Simulation summary

r2SCAN-L predicts that Te incorporated on the As sublattice (TeAs) in AgIn₂AsS₂ (I4̄m2) (1 of 5 replaced) has a calculated energy gap between occupied and unoccupied states of 0.000 eV.
DFT-r2SCAN gives KNaC₂ (Pnma) an average electron effective mass of 1.35 m_0.
MS-B86bl gives a (1 0 0)-oriented SrS₃ surface (Aea2) (10.1-Å-thick slab) (remark: doubtful: this method may have relaxed the cell to another structure than the given one) an EA of 3.2 eV.
DFT-HSE06 predicts that a neutral Zr-on-Pb antisite defect (ZrPb) in Tl₂PbZrS₄ (C2/c) (cell size N_atoms = 32) (remark: doubtful: the moment doesn't fit the electron count, so bands are partly filled on this k-mesh) has a calculated largest gap near EF of 0.760 eV, a calculated energy gap between occupied and unoccupied states of 0.000 eV, a net μ_spin per cell of 1.5 μ_B and a maximum local spin moment of 0.499 μ_B.
DFT-r2SCAN gives Sc₃Si (Pnma) a DOS within ~0.4 eV of EF of 1.103 states/eV per atom.
r2SCAN+rVV10 gives Ni incorporated on the Zn sublattice (NiZn) (site 1 of 4) in Ti₃NbZn₈ (P3m1) (1 of 24 replaced) a DOS within ~0.4 eV of EF of 0.562 states/eV per atom, a spin polarisation of the electronic states near the Fermi level of -17.16 %, a net μ_spin per cell of 13.72 μ_B and a maximum local spin moment of 1.187 μ_B.
DFT-PBEsol predicts that a neutral Si-on-Rh antisite in La2RhSi3 (P6/mmm) (24-atom cell, from the pure elements) has a formation energy of 1.2 eV.
HSE06+D3(BJ) predicts that NbNiTe5 (Cmcm) has a DOS within ~0.4 eV of EF of 0.257 states/eV per atom.
DFT-r2SCAN gives Cd incorporated on the Ag sublattice (CdAg) in orthorhombic AgAlO₂ (1 of 8 replaced) a substitution energy of -0.7 eV.
DFT (LDA) predicts that a neutral missing Ga atom (VGa) (next to 6 Mg and 3 Sc) in MgScGa (P31m) (27-atom supercell, elemental reference states) (remark: doubtful: it includes the strain energy of another functional's geometry) has a formation energy of 2.0 eV.
HISS gives Na incorporated on the Sn sublattice (NaSn) in A15 Mo₃Sn (1 of 8 replaced) a DOS within ~0.4 eV of EF of 0.426 states/eV per atom.
SCAN+rVV10 gives a neutral missing Zr atom (VZr) (next to 1 Hf, 12 Zn and 3 Zr) in HfZr₃Zn₈ (P3m1) (36-atom supercell, elemental reference states) (remark: doubtful: it includes the strain energy of another functional's geometry) a formation energy of 1.9 eV.
DFT-PBEsol predicts that a neutral N interstitial defect (Nᵢ) in PdCu₃ (P6₃/mmc) (Pd-rich environment, 24 atoms per supercell) (remark: doubtful) has a formation energy of 1.4 eV.
DFT-HSE06 gives Pb incorporated on the Zr sublattice (PbZr) in c-Zr₃N₄ (I4̄3d) (1 of 12 replaced) a substitution energy of 8.1 eV.
DFT-r2SCAN gives Bi incorporated on the Cd sublattice (BiCd) in chalcopyrite CdSiP₂ (1 of 10 replaced) a lattice constant a of 5.784 angstrom, a lattice constant c of 10.29 angstrom, a mean dopant-site bond length (CN = 4) of 2.768 angstrom and a ΔV_atom/V_atom of 1.315 %.
DFT-r2SCAN gives a (1 0 0)-oriented Fe₄ZnGa surface (C2/m) (3.5-Å-thick slab) a DOS within ~0.2 eV of EF of 0.832 states/eV per atom, a spin polarisation of the electronic states near the Fermi level of -51.21 % and a maximum local spin moment of 3.068 μ_B.
DFT-r2SCAN predicts that SrIr2In2 (I4/mmm) has an average volume per atom of 22 Å³ per atom.
EAM (force field) predicts that CoCu2 (P-6m2) has a lowest optical phonon frequency at Γ (imaginary shown as negative) of 54.10 cm-1.
DFT-PBEsol gives a (1 1 0)-oriented MnIr₂Al₃ surface (P4/mmm) (8.3-Å-thick slab) a surface energy σ of 2.1 J/m2.
PBEsol+U predicts that Y substituting for Mg in MgAl2O4 spinel (Fd-3m) (1 in 8) (remark: doubtful) has a net μ_spin per cell of 0.002 μ_B and a maximum local spin moment of 0.000 μ_B.
DFT-PBEsol predicts that a thin film exposing the (110) face of PtPdCu₂ (≈8 Å thick, Cu → Ag substitution at the outermost Cu sites) has a DOS within ~0.2 eV of EF of 1.069 states/eV per atom.
DFT-r2SCAN gives a (0 1 0)-oriented ZnAl₃ surface (C2/m) (4.2-Å-thick slab) a WF of 4.4 eV.
DFT-HSE06 predicts that Y₄Cd₂MgZnAs₄O₄ (I4̄2m) has a mh* (harmonic average over directions) of 0.381 m_0 and a mixing energy relative to Y₂CdZnAs₂O₂ and Y₂CdMgAs₂O₂ in the P4̄m2 structure of 1.518 meV per atom.
M05-2X gives Ga incorporated on the Hg sublattice (GaHg) in MgHgZn₂Te₄ (I4̄) (1 of 4 replaced) (remark: doubtful) a net μ_spin per cell of 1 μ_B.